Computed values

Compound, Space group, Case, Functional, avg. transverse strain εT [%]
MgHgSe2, I-42d, +2% uniaxial strain along [001], HSE, -0.821
In3NAsSb, P3m1, +0.5% uniaxial strain along [1-100], r²SCAN, -0.183